First-principles data

dissociation step *CH2CCHCCH → *CH2CCHC + *CH on the Al-terminated (001) facet of theta-phase CuAl2 / optB88-vdW//rev-vdW-DF2 (remark: not checked against measurements; the surface itself rearranges) / ΔE_r (each adsorbed species calculated separately): -0.37 eV
melt-quenched amorphous InGaZnO4 (quench rate 3 K/ps), O atom (bonded to 2 Ga and 1 Zn; 2.94 Å from the defect) at interstitial H (charge +1; as a hydroxyl; nearest metals Ga at 2.3 Å, Zn at 2.4 Å, Zn at 2.5 Å, Ga at 2.6 Å and Zn at 3.2 Å) / r2SCAN (remark: not checked against measurements; a learned potential made the glass; without the cell's charged background, about 0.2 eV higher per unit of positive charge; with the core hole its sign may differ) / initial-state O 1s core-level binding energy shift relative to the O average in the defect-free film: -0.45 eV / O 1s binding energy shift in the initial-state approximation, relative to the same atom without the defect: -0.06 eV
5-atom Ti cluster on the bare α-Al2O3(0001) surface, lowest-energy structure found, unreacted with the surface / r2SCAN+rVV10 (remark: this method missed its lab check; a much lower form may have been missed) / energy per atom to break the cluster up completely into isolated adatoms on the surface: 0.60 eV / adatom detachment energy (one atom, final state an isolated adatom): 0.81 eV / ΔE per atom relative to bulk metal: 0.90 eV / binding energy per atom relative to free atoms (positive = bound): 3.97 eV / dissociation energy into adsorbed 3-atom and 2-atom clusters: 0.73 eV
a-InGaZnO (In:Ga:Zn = 4:2:3), In atom (neighbours O at 2.06, 2.10, 2.11, 2.13 and 2.20 Å; nearest metal In at 3.13 Å; 5.08 Å from the defect) at an O vacancy (charge +1; the missing O was bonded to 1 In, 1 Ga and 1 Zn; nearest metals Ga at 1.9 Å, Zn at 2.3 Å, In at 2.6 Å, Zn at 3.0 Å and In at 3.5 Å) / LAK on r2SCAN geometries (remark: not checked against measurements; a learned potential made the glass; it may ionize in a larger cell; the isotropic part lacks core polarization; this form is never the stable one in HSE06) / isotropic part of the ¹¹⁵In hyperfine tensor: 45.5 MHz / principal value of A(¹¹⁵In) with the smallest magnitude: 43.6 MHz / principal value of A(¹¹⁵In) with the second-largest magnitude: 44.0 MHz / principal ¹¹⁵In hyperfine coupling constant of greatest magnitude: 49.0 MHz
H3PO4-mediated Si–N bond cleavage in the Si(NH2)2(OH)-N(SiH3)2 cluster model of SiN_x in water, 3 added explicit waters, c(etchant) = 1 mol/L, along the associative path / ωB97M-V/C-PCM//B3LYP-D4 (remark: this method missed its lab check; the change with temperature is unreliable; probably overstates the barrier, as another protonated group would leave first; ωB97M-V's Si-N barriers are far below those from measured etch rates) / common logarithm of the transition-state theory (TST) rate per bond per second in 1 molar etchant at 80 °C: 5.4 / common logarithm of the transition-state theory (TST) rate per bond per second in 1 molar etchant at 160 °C: 6.8
hexagonal strontium nickel germanide SrNi3Ge2 [#194] / r2SCAN + Boltzmann transport (remark: this method missed its lab check) / phonon-limited electrical resistivity along a at 673 K: 20.9 μΩ cm / phonon-limited electrical resistivity along c at 673 K: 467 μΩ cm / phonon-limited electrical resistivity at 673 K, averaged over directions: 30.7 μΩ cm
amorphous In-Ga-Zn oxide (In:Ga:Zn = 4:1:1), O atom (bonded to 1 In, 2 Ga and 1 Zn at 1.90 to 2.17 Å), defect-free, quenched sample 4 / r2SCAN (remark: such values missed their lab check; a learned potential made the glass) / ¹⁷O quadrupole coupling C_Q (eQV_zz/h): 3.13 MHz / quadrupole asymmetry parameter η: 0.23
PbS [Fm-3m], (110) surface, 16.9 Å slab, relaxed in the 1×1 cell, cut between atomic planes 2.11 Å apart, with Pb and S outermost on both sides, for the Pb atom 1.94 Å below the outermost atom / r2SCAN (remark: may depend on the slab's thickness) / outward displacement from the ideal bulk position: 0.10 Å / in-plane displacement from the bulk position: 0.30 Å / partial charge from Bader analysis: 1.04 e / minimum Pb-S distance: 2.782 Å
surface step AlH3* + ScCl3* → AlH3Cl* + ScCl2* on the Al/Sc-terminated (111) face of Al3Sc / optB88-vdW//rev-vdW-DF2 (remark: this method puts whole depositions too far uphill) / ΔE_r (each adsorbed species calculated separately): 1.02 eV
amorphous In-Ga oxide (In:Ga = 1:1), In atom (neighbours O at 2.06, 2.11, 2.12, 2.28 and 2.37 Å; nearest metal In at 3.20 Å; 2.33 Å from the defect) at an O vacancy (charge +1; the missing O was bonded to 2 In and 1 Ga; nearest metals In at 2.1 Å, In at 2.3 Å, Ga at 3.3 Å, In at 3.4 Å and In at 3.6 Å) / LAK on r2SCAN geometries (remark: not checked against measurements; a learned potential made the glass; it may ionize in a larger cell; the isotropic part lacks core polarization; this form is never the stable one in HSE06) / isotropic part of the ¹¹⁵In hyperfine tensor: 411 MHz / principal value of A(¹¹⁵In) with the smallest magnitude: 403 MHz / principal value of A(¹¹⁵In) with the second-largest magnitude: 403 MHz / principal ¹¹⁵In hyperfine coupling constant of greatest magnitude: 428 MHz
fluorite-type LuH2, DFT-r2SCAN optimised crystal structure / r2SCAN + Boltzmann transport with a constant mean free path (remark: not checked against measurements) / transverse orbital magnetoresistance Δρ/ρ at Bλ = 100 T nm (averaged over three axes): 0.055 % / transverse orbital magnetoresistance Δρ/ρ at Bλ = 1000 T nm (averaged over three axes): 4.8 % / orbital Δρ_∥/ρ_0 averaged over three axes at Bℓ = 100 T·nm: 0.057 % / orbital Δρ_∥/ρ_0 averaged over three axes at Bℓ = 1000 T·nm: 4.7 %
gas-phase dissociation AlH3(SMe2) → AlH2(SMe2) + H / PBE0-D3(BJ)//ωB97X-D3(BJ) (remark: not checked against measurements) / dissociation energy at 0 K: 3.44 eV
the gas-phase dissociative electron attachment e⁻ + CoCl(CO)3 → Co(CO)3⁻ + Cl / ωB97M-V//ωB97X-D3(BJ) (remark: not checked against measurements; far from the other functionals; the double hybrid and the other functionals disagree; a ground state's spin is unsure) / thermochemical threshold E_th(0 K): 2.36 eV
bare monoclinic HfO2(001), Cl atom (bonded to 2 Hf of the surface) of reacted BCl3 (split into BCl2 (on Hf and O) and Cl (on Hf)), coverage 0.95 per nm² / r2SCAN+rVV10 (remark: the surface is metastable, as it has a lower form; other products may be lower) / distance from Cl to the nearest surface Hf atom: 2.57 Å / Cl-Hf bond length to surface (max): 2.59 Å / height relative to the topmost heavy atom of the surface before adsorption: 0.9 Å
bare Cu(111), Cl atom (bonded to 3 Cu of the surface; one of 3 alike) of reacted SnCl4 (split into Cl2Sn (on Cu) and 2 × Cl (on Cu)), coverage 1.14 per nm² / RPBE ΔSCF on r2SCAN+rVV10 geometries (remark: not checked against measurements; other products may be lower) / Cl 2p3/2 core-level shift (CLS) from Cl bound to Sn in gas-phase SnCl4 after conversion to the vacuum scale by adding the adsorbate-free surface's work function: -3.19 eV
β-Si3N4(0001) surface with OH and NH densities of 6.0 and 6.0 nm⁻², respectively, MoOF4 adsorbed, supercell area of 1.50 nm² / transition-state theory on rev-vdW-DF2//r2SCAN+rVV10 (remark: not checked against measurements; includes a surface proton's move; the slab has a lower form) / Arrhenius parameter E_a of molecular desorption at 250 °C: 0.84 eV / log10 of the molecular desorption rate constant in s⁻¹ at 150 °C: 7.1 / log10 of the molecular desorption rate constant in s⁻¹ at 250 °C: 9.1 / log10 of the molecular desorption rate constant in s⁻¹ at 350 °C: 10.4 / log10 of the molecular desorption rate constant in s⁻¹ at 450 °C: 11.3